First-principles data

[r2SCAN+rVV10] NiPS [Pca2_1, no. 29], (110) face, film thickness 7.7 Å: workfunction = 5.3 eV
[MEAM (force field)] Cr3Mn4 [I4/mmm]: bulk elastic modulus = 152 GPa
[r2SCAN+D3(BJ)+SOC] Te [P3_121, no. 152], substitutional tin, substituted fraction x = 1/27 (remark: doubtful: it includes the strain energy of another functional's geometry): ΔE_sub = 0.0 eV
[r²SCAN] Pt2B [Fddd, no. 70], (010) face, film thickness 6.4 Å: surface energy = 1.6 J m⁻²